Computed values

BeCu2GeSe4 (space group I-42m, no. 121) | r2SCAN meta-GGA | modulus of elasticity in shear 35 GPa | tensile modulus 90 GPa
PdTi5Te10 (space group Cm) | r2SCAN meta-GGA | modulus of elasticity in shear 20 GPa | tensile modulus 50 GPa
Al7Hf2NaSi (space group P4/nmm, no. 129) | r2SCAN meta-GGA | modulus of elasticity in shear 48 GPa | tensile modulus 118 GPa
TiCuGe (space group P-62m) | r2SCAN meta-GGA | modulus of elasticity in shear 85 GPa | tensile modulus 213 GPa
In2YBa2O3 (space group P4/nmm, no. 129) | r2SCAN meta-GGA | modulus of elasticity in shear 34 GPa | tensile modulus 84 GPa
Ir2SrP2 (space group Pnma, no. 62) | r2SCAN+rVV10 | modulus of elasticity in shear 86 GPa | tensile modulus 209 GPa
β′-As2Te3 (space group P21/m) | r2SCAN+D4 | modulus of elasticity in shear 18 GPa | tensile modulus 44 GPa
CoTa (space group R-3m, no. 166) | r2SCAN meta-GGA | modulus of elasticity in shear 101 GPa | tensile modulus 259 GPa
PrOsSi (space group P4/nmm) | r2SCAN meta-GGA | modulus of elasticity in shear 51 GPa | tensile modulus 127 GPa
Ga2Rh3Ti (space group P-3m1, no. 164) | r2SCAN meta-GGA | modulus of elasticity in shear 38 GPa | tensile modulus 107 GPa
Y3Lu2Ge5 (space group Cmcm, no. 63) | r2SCAN meta-GGA | modulus of elasticity in shear 60 GPa | tensile modulus 145 GPa
ScAlB2O6 (space group R-3, no. 148) | r2SCAN meta-GGA | modulus of elasticity in shear 112 GPa | tensile modulus 284 GPa
thortveitite-type Ca2As2O7 (space group C2/m, no. 12) | r2SCAN meta-GGA | modulus of elasticity in shear 39 GPa | tensile modulus 102 GPa
Ba2SiTe2S2 (space group P21/m) | r2SCAN+rVV10 | modulus of elasticity in shear 17 GPa | tensile modulus 44 GPa
Ir2AgP2Br (space group I4/mmm) | r2SCAN meta-GGA | modulus of elasticity in shear 36 GPa | tensile modulus 95 GPa
Nb2SiBAs2 (space group P-4m2) | r2SCAN meta-GGA | modulus of elasticity in shear 122 GPa | tensile modulus 297 GPa